Calculated properties

According to G0W0@ωB97X-D3(BJ)//ωB97X-D3(BJ), gaseous TeH(OtBu) (name: (tert-butoxo)hydridotellurium) has a BE of occupied level 1 (levels counted from the highest, degeneracies grouped) of 8.2 eV.

At the hybrid DFT (HSE06) level, La on Ti's site in a stack of amorphous HfO2 between TiN(001) electrodes with 5.2 more O per nm² (1.2 Å from the electrode's outer plane at interface 1, at a site bonded to 5 N + 1 O, 8.6×10¹³ per cm²) (remark: one site in one model) shows a QTAIM atomic charge of La of 2.10 e.

At the PBEsol ΔSCF on r²SCAN+rVV10 geometries level, a C atom (bonded to 3 H and N; C-N 1.49 Å; one of 2 alike) of intact adsorbed Hf(NMe2)4 on Si0.5Ge0.5(100)-(2×1) with the dangling bond of every dimer atom saturated by one Cl (coverage 0.82 per nm²) (remark: its lab check passed, but had no case like this; one random arrangement of the alloy; at best metastable, as a reacted form is lower) shows a BE(C 1s) relative to E_vac of the surface prior to adsorption (single-line experimental calibration) of 290.93 eV.

At the level of a mean-field microkinetic model on rev-vdW-DF2 (worse than guessing on published processes), thermal atomic layer deposition of CoSi from Co(CO)3(NO) followed by SiH4 on the mixed Co/Si-terminated CoSi(100) surface (doses: 10 Pa for 2 s then 100 Pa for 10 s, with 5 s purges) (remark: this model missed its lab check; growth from the precursor alone may be false; the model has no sink for the precursor's carbon, so any that stays limits growth; saturation is unsure, as dense layers rebuild the surface; unlimited, CVD-like growth from an endless supply of gas, off the film's composition, with solid SiO2 favoured) shows a net Si loading per cycle at T = 300 °C of 8.7 atoms/nm².

At the hybrid DFT (HSE06) level, the Mg(Zr)–Ta(Zr) center in m-ZrO2 (in its lowest form at each charge) (remark: its two charges lie on unlike sites or axes; not checked against measurements) shows an ε(-1/-2) − E_v of 5.01 eV, a rate of change with pressure of E_T − E_V for the (-1/-2) level of 11 meV/GPa and a pressure coefficient of E_C − ε(-1/-2) of -15 meV/GPa.

According to r²SCAN ΔSCF, a metal with a share of the trapped electrons at an O vacancy holding one H (charge -1; with two electrons trapped on metals) in amorphous In-Ga-Zn-O (In:Ga:Zn = 1:2:1) (remark: not checked against measurements; a learned potential made the glass; without the cell's charged background, about 0.2 eV higher per unit of positive charge; some sites may ionize in a larger cell; most sites are probably less stable than at charge +1) has a ΔE_B(Zn 2p) relative to the Zn average in the defect-free film (mean of 7 sites where the atom is Zn) of -0.21 eV, a Zn 2p BE shift vs. the defect-free film's Zn mean (lowest of 7 Zn sites) of -0.53 eV and a shift in Zn 2p core-electron binding energy (ΔCEBE) from the Zn average of the film without defects, maximum of 7 zinc sites of 0.10 eV.

At the hybrid DFT (HSE06) level, Si on B's site next to Si on B's site in BN [F-43m] (charge +1, spin 1/2, about C2v symmetry, nucleus: N with 4 B at 1.57 to 1.58 Å, 2.93 Å from the atom with the most spin) shows a p-orbital spin population in the atom's PAW sphere of 0.006 electrons.

According to transition-state theory on rev-vdW-DF2 with r²SCAN+rVV10's prefactor, an adsorbed Ga monomer on TiN(111) precovered with one monolayer of O in the positions of the next N atoms (remark: the same calculation in r2SCAN+rVV10 missed its lab check on barriers; an idealized termination; only a scale, as the barrier is under 3 kT) has a single-path hopping rate in the most favorable direction at 25 °C of 4.1e+11 s⁻¹, a single-path hopping rate in the most favorable direction at 100 °C of 5.3e+11 s⁻¹, a single-path hopping rate in the most favorable direction at 250 °C of 7.3e+11 s⁻¹ and a single-path hopping rate in the most favorable direction at 400 °C of 8.7e+11 s⁻¹.

According to r²SCAN ΔSCF on HSE06 geometries, an In atom (bonded to 6 O at 1.99 to 2.46 Å; 3.6 Å from the defect's centre; 6.6 Å into the amorphous In3GaZn2O8 from the other interface) at an O vacancy (charge +2; 6.8 Å into the amorphous In3GaZn2O8 from the interface) in a stack of all-amorphous Al2O3-on-In3GaZn2O8 stack (remark: atoms' shifts narrowly missed their lab check; one small model of the interface; includes a wider rearrangement of the stack; an unsure alignment) has an indium 3d binding energy minus its average over the interior of the amorphous In3GaZn2O8 lacking the defect of 0.27 eV.

According to r²SCAN molecular dynamics, the recoil ejection of H from the surface of initially bare Si(100), with buckled dimers (p(2×2)), then modified (added HBr: 3.4 per nm²) (kick along the outward normal to the H atom, which has 1 H-Si bond to the surface and lies 0.62 Å below the highest atom, 1.18 nm² cell at 0 K) (remark: this method missed its lab check on differences between elements' cohesive energies; from the kinematics of one elastic head-on hit from behind, so not a sputtering threshold) has a lowest helium ion kinetic energy that can impart the threshold recoil of 5.63 eV, a lowest neon ion kinetic energy that can impart the threshold recoil of 20.0 eV, a lowest argon ion kinetic energy that can impart the threshold recoil of 37.7 eV, a lowest krypton ion kinetic energy that can impart the threshold recoil of 77.1 eV, a lowest xenon ion kinetic energy that can impart the threshold recoil of 120 eV and an electron beam energy at the knock-on threshold of 1.66 keV.

According to DFT (r2SCAN), potassium diffusion by exchange with a vacancy in ScAl [#221] (on Al's site, paired with a vacancy of Al) (remark: not checked against measurements; the whole cell distorts, so it may depend on the cell's size; activation energies built on it missed their lab check) has a barrier to long-range 3D migration of 2.87 eV and an E_saddle,max (solute hops) − E_min (solute–vacancy pair) of 2.87 eV.

According to r²SCAN with semicore states, an O atom (bonded to 3 Ga at 1.86 to 1.97 Å) in amorphous In-Ga oxide (In:Ga = 1:2) (defect-free, quenched sample 6) (remark: such values missed their lab check; a learned potential made the glass) has a ¹⁷O NMR quadrupolar coupling parameter C_Q of 5.45 MHz.

At the HSE06 on r²SCAN geometries level, a Zn atom (bonded to 3 O; to 4 O without the defect; 2.00 Å from the defect) at an O vacancy holding one H (charge -1; as H on metal; the missing O was bonded to 2 In and 2 Zn; nearest metals Zn at 2.0 Å, In at 2.0 Å, Zn at 2.2 Å, In at 2.4 Å and Zn at 3.1 Å) in amorphous In-Ga-Zn-O (In:Ga:Zn = 5:1:6) (remark: such values missed their lab check; a learned potential made the glass; it may ionize in a larger cell; metals trap two of the electrons, and in HSE06 such forms are almost never as stable as charge +1) shows a nuclear quadrupole coupling constant C_Q of ⁶⁷Zn of -15.4 MHz.

According to r²SCAN ΔSCF, an In atom (with a share of the trapped electrons; neighbours O at 2.13, 2.19, 2.21 and 2.24 Å; nearest metal In at 2.80 Å; 3.03 Å from the defect) at interstitial H (charge -1; as a hydroxyl; nearest metals Zn at 2.3 Å, In at 2.4 Å, In at 2.5 Å, In at 3.0 Å and In at 3.2 Å) in amorphous In-Ga-Zn-O (In:Ga:Zn = 3:1:1) (remark: not checked against measurements; a learned potential made the glass; it may ionize in a larger cell; metals trap two of the electrons, and in HSE06 such forms are almost never as stable as charge +1; without the cell's charged background, about 0.2 eV higher per unit of positive charge) has an In 3d binding energy relative to the average for indium in the defect-free film of -0.06 eV.

At the PBE0-D3(BJ) on r²SCAN+rVV10 geometries level, the reaction Si-H + H2 → Si-H + H2 of one molecule with one Si-H bond in amorphous Si52N56H16 (a model of Si-rich SiN:H at 13 at.% H concentration) (at one 1.49 Å bond picked as typical, with the attacked Si bonded to 1 H, 1 N and 2 Si, and the leaving H to 1 Si) (remark: barely checked against measurements; the glass is a bond-switching model; other bonds change too; probably about 0.2 eV too low, to judge by coupled cluster on molecules) shows an E(TS) − E(free molecule) − E(empty glass) of 2.43 eV and an E_TS − E(lowest state of the molecule beside the bond) of 2.16 eV.

At the HSE06 ΔSCF on r²SCAN geometries level, an O atom (neighbours Zn at 1.90 Å (which has 4 O), Zn at 1.97 Å (4 O), Zn at 1.99 Å (4 O), In at 2.17 Å (5 O); 2.78 Å from the defect) at an O vacancy holding one H (charge -1; as H on metal; the missing O was bonded to 1 In, 1 Ga and 1 Zn; nearest metals Zn at 1.7 Å, Ga at 1.7 Å, In at 2.3 Å, In at 2.8 Å and Zn at 3.2 Å) in amorphous In-Ga-Zn-O (In:Ga:Zn = 2:1:3) (remark: not checked against measurements; a learned potential made the glass; it may ionize in a larger cell; metals trap two of the electrons, and in HSE06 such forms are almost never as stable as charge +1; without the cell's charged background, about 0.2 eV higher per unit of positive charge) shows an O 1s binding energy relative to the average for oxygen in the defect-free film of -0.48 eV.